Fm-3m TaC(100) on Pm-3m RuAl(100) was studied in r2SCAN+rVV10, where its work of separation equals 4.32 J/m², its shortest distance across equals 2.10 Å and its contact potential equals -0.869 eV. Within r2SCAN+rVV10, trigonal AgScSe₂ (101̄0) with a trigonal Ag₂BaS₂ (0001) overlayer is found to have a shortest distance across of 2.58 Å. Within r2SCAN+rVV10 with HSE06 band edges, orthorhombic AlGaN₂ (010) [wurtzite (10-10)] covered by trigonal Ta₂C (101̄0) (remark: this method failed a lab check: a barrier's change between two metals on one substrate) is found to have an electron barrier of 1.82 eV and a hole barrier of 2.57 eV. Within r2SCAN+rVV10, hexagonal MnTe (101̄2) with a face-centered cubic Al (111) overlayer is found to have a shortest distance across of 2.83 Å and an interface dipole of -0.158 eV. orthorhombic Cu₂GeTe₃ (010) with a δ-TaNi₃ (010) overlayer was studied in r2SCAN+rVV10, where its work of separation equals 2.55 J/m², its shortest distance across equals 2.44 Å and its contact potential equals 0.129 eV. Within r2SCAN+rVV10, cubic Ag₂O (100) with an orthorhombic TiP₂S₆ (110) overlayer is found to have a work of separation of 0.795 J/m², a shortest distance across of 1.52 Å and an interface dipole of -0.00294 eV. Pr₃NiTe (Cmcm, no. 63) was studied in DFT-r2SCAN, where its formation energy equals -0.65 eV/atom. tetragonal AlInAs₂ (100) [zincblende (110)] on hexagonal WSe₂ (0001), coincidence cell 2 was studied in r2SCAN+rVV10 with HSE06 band edges, where its valence offset (film less substrate) equals -0.0623 eV and its conduction offset (film less substrate) equals -0.0798 eV.